Computed values

Calculations on diamond cubic tin with mBEEF yield an electronic DOS in a window of about ±0.2 eV centered on the Fermi energy of 0.045 states/eV per atom.
With r2SCAN meta-GGA, we obtain for Y3MgC (Pm-3m, cubic) (+1% uniaxial strain along [110]) an electronic DOS in a window of about ±0.2 eV centered on the Fermi energy of 1.228 states/eV per atom, an E_strained − E_unstrained of 0.743 meV/atom and a tension-positive uniaxial stress of 0.991 GPa.
Calculations on ZrMo2SiC4 (P3m1) (-0.5% biaxial strain in the (10-10) plane) with DFT-LDA yield an electronic DOS in a window of about ±0.2 eV centered on the Fermi energy of 0.346 states/eV per atom.
With DFT (PBEsol), we obtain for L12 PbPt3 an electronic DOS in a window of about ±0.2 eV centered on the Fermi energy of 0.302 states/eV per atom and a Fermi velocity averaged over the Fermi surface of 2.967 10⁵ m/s.
Calculations on Ni2PdPtSi2 (P4mm, tetragonal) (-1.6% uniaxial strain along [001]) with LAK yield an electronic DOS in a window of about ±0.2 eV centered on the Fermi energy of 0.154 states/eV per atom, an E_strained − E_unstrained of 2.345 meV/atom and a tension-positive uniaxial stress of -4.076 GPa.
Calculations on Ag5Se (P-62m, hexagonal) with MS2 yield an electronic DOS in a window of about ±0.2 eV centered on the Fermi energy of 0.169 states/eV per atom.
Calculations on Rh2LaGeP (I4mm, tetragonal) with r2SCAN+rVV10 yield an electronic DOS in a window of about ±0.2 eV centered on the Fermi energy of 0.588 states/eV per atom.
With SCAN+rVV10, we obtain for Mg4BaGe2Si (P4/mmm, tetragonal) an electronic DOS in a window of about ±0.2 eV centered on the Fermi energy of 0.134 states/eV per atom.
With r2SCAN+SOC, we obtain for ZnPt2Zr (P4/mmm, tetragonal) an electronic DOS in a window of about ±0.2 eV centered on the Fermi energy of 0.643 states/eV per atom and a Fermi velocity averaged over the Fermi surface of 3.792 10⁵ m/s.
With vdW-DF3-opt1, we obtain for PbSn2Si5 (P-42m, tetragonal) (-2.25% uniaxial strain along [001]) an electronic DOS in a window of about ±0.2 eV centered on the Fermi energy of 0.029 states/eV per atom, an E_strained − E_unstrained of 2.883 meV/atom and a tension-positive uniaxial stress of -1.511 GPa.
Calculations on scandium monosilicide (ScSi) (Pnma, orthorhombic) (on the lattice of TiSi) with r2SCAN-L yield an electronic DOS in a window of about ±0.2 eV centered on the Fermi energy of 0.521 states/eV per atom.
Calculations on W3TiTa (I4mm, tetragonal) with HSE06 hybrid DFT yield an electronic DOS in a window of about ±0.2 eV centered on the Fermi energy of 0.758 states/eV per atom.
With DFT-LDA, we obtain for Cd3Ca (Pm-3m, cubic) an electronic DOS in a window of about ±0.2 eV centered on the Fermi energy of 0.551 states/eV per atom and a Fermi velocity averaged over the Fermi surface of 7.984 10⁵ m/s.
Calculations on MgTi (P4/nmm, tetragonal) with HISS (remark: doubtful) yield an electronic DOS in a window of about ±0.2 eV centered on the Fermi energy of 0.408 states/eV per atom and a Fermi velocity averaged over the Fermi surface of 3.516 10⁵ m/s.
Calculations on Si2CGe (P3m1, trigonal) (+2.4% biaxial strain in the (0001) plane, other dimensions held) with DFT (PBEsol) yield an electronic DOS in a window of about ±0.2 eV centered on the Fermi energy of 0.235 states/eV per atom, a Fermi velocity averaged over the Fermi surface of 4.682 10⁵ m/s, an orientationally averaged unscreened plasma frequency of 3.240 eV, an in-plane Drude plasma frequency of 3.701 eV, a Drude plasma energy ħω_p along the c axis of 2.024 eV and an orientation-averaged ρλ product of 24.86 10⁻¹⁶ Ω m².
Calculations on MgSc2Au (Fm-3m) with DFT (PBEsol) yield an electronic DOS in a window of about ±0.2 eV centered on the Fermi energy of 0.818 states/eV per atom, a Fermi velocity averaged over the Fermi surface of 3.198 10⁵ m/s, a Hill-averaged shear modulus G_H of 33.38 GPa, an isotropic Young's modulus in the Voigt–Reuss–Hill (VRH) scheme of 88.26 GPa, an elastic stiffness coefficient c11 of 105.3 GPa and an elastic stiffness coefficient c12 of 71.30 GPa.
With r2SCAN+SOC, we obtain for Ir2TaTi (Pm, monoclinic) (on the lattice of ZrTaIr2) an electronic DOS in a window of about ±0.2 eV centered on the Fermi energy of 0.660 states/eV per atom and a Fermi velocity averaged over the Fermi surface of 3.197 10⁵ m/s.
With HSE06 hybrid DFT, we obtain for Pd2RuMg (P4/mmm, tetragonal) an electronic DOS in a window of about ±0.2 eV centered on the Fermi energy of 0.736 states/eV per atom, a Fermi velocity averaged over the Fermi surface of 4.252 10⁵ m/s, an elastic stiffness coefficient c11 of 168.4 GPa, an elastic stiffness coefficient c12 of 173.1 GPa, an elastic stiffness coefficient c13 of 142.2 GPa and an elastic stiffness coefficient c33 of 224.4 GPa.
Calculations on Ta2Au2In (I4/mmm) with optB88-vdW yield an electronic DOS in a window of about ±0.2 eV centered on the Fermi energy of 0.855 states/eV per atom.
Calculations on Rh2LaB2O (I4/mmm, tetragonal) with DFT (PBEsol) yield an electronic DOS in a window of about ±0.2 eV centered on the Fermi energy of 0.359 states/eV per atom.
Calculations on Zr3C (Immm, orthorhombic) with HSEsol yield an electronic DOS in a window of about ±0.2 eV centered on the Fermi energy of 0.615 states/eV per atom and a Fermi velocity averaged over the Fermi surface of 3.698 10⁵ m/s.
With AM05, we obtain for ZnTi2 (P6_3/mmc, hexagonal) (on the lattice of Ti2Al) an electronic DOS in a window of about ±0.2 eV centered on the Fermi energy of 1.724 states/eV per atom and a largest single-site spin moment (m_max) of 0.000 μB.
With MS-B86bl, we obtain for BiInCu (P6_3mc, hexagonal) an electronic DOS in a window of about ±0.2 eV centered on the Fermi energy of 0.448 states/eV per atom.
With r2SCAN+rVV10, we obtain for PtCoNbSi2 (I-4m2, tetragonal) an electronic DOS in a window of about ±0.2 eV centered on the Fermi energy of 0.727 states/eV per atom.
Calculations on W2Nb2CN3 (P3m1, trigonal) with DFT-LDA yield an electronic DOS in a window of about ±0.2 eV centered on the Fermi energy of 0.261 states/eV per atom.
With HSE06 hybrid DFT, we obtain for TiMoGe (Pmmn) an electronic DOS in a window of about ±0.2 eV centered on the Fermi energy of 0.413 states/eV per atom.
Calculations on ZnYAs (P-6m2, hexagonal) with HSE06 hybrid DFT yield an electronic DOS in a window of about ±0.2 eV centered on the Fermi energy of 0.118 states/eV per atom.
With DFT (PBEsol), we obtain for L21 GaMnCo2 (+1.6% uniaxial strain along [110]) an electronic DOS in a window of about ±0.2 eV centered on the Fermi energy of 0.572 states/eV per atom, a Fermi velocity averaged over the Fermi surface of 1.880 10⁵ m/s, a spin polarization near E_F of 73.58 %, a largest single-site spin moment (m_max) of 2.648 μB, an E_strained − E_unstrained of 2.168 meV/atom and a tension-positive uniaxial stress of 4.030 GPa. When unstrained GaMnCo2 (L21, Fm-3m) is measured, the ordered moment is 3 μB (for Mn).
With HSEsol, we obtain for dititanium nitride (Ti2N) (P-3m1, trigonal) (on the lattice of Hf2N) (remark: doubtful: a control may not isolate what it is meant to, or may not be quite as described) an electronic DOS in a window of about ±0.2 eV centered on the Fermi energy of 0.551 states/eV per atom.
With DFT-LDA, we obtain for NiHfSi (I4/mmm, tetragonal) an electronic DOS in a window of about ±0.2 eV centered on the Fermi energy of 0.631 states/eV per atom.
Calculations on CuBiO4 (Cmmm, orthorhombic) (+1% biaxial strain in the (001) plane, other dimensions held) with HSE06 hybrid DFT yield an electronic DOS in a window of about ±0.2 eV centered on the Fermi energy of 0.223 states/eV per atom, an E_strained − E_unstrained of 2.628 meV/atom and an average in-plane normal stress (+ tensile, − compressive) of 3.565 GPa.
Calculations on NbSr2O4 (I4/mmm, tetragonal) (+2% uniaxial strain along [110], other dimensions held) with r2SCAN+SOC yield an electronic DOS in a window of about ±0.2 eV centered on the Fermi energy of 0.432 states/eV per atom, an E_strained − E_unstrained of 3.640 meV/atom and a tension-positive uniaxial stress of 3.889 GPa.